{"formula": "reaction intermediate for Si–O bond cleavage by HF2⁻ in the SiO2 cluster model Si(OH)2F-OSi(OH)3 in aqueous solution", "case": "6 further explicit waters, etchant at 1 mol/L, associative path; at this point: adduct", "xc": "ωB97M-V/SMD//B3LYP-D4", "Si-O Wiberg bond order (bond to the leaving group)": 0.67, "intrinsic atomic orbital charge on the central Si [e]": 1.94, "intrinsic atomic orbital charge on the leaving O [e]": -1.03}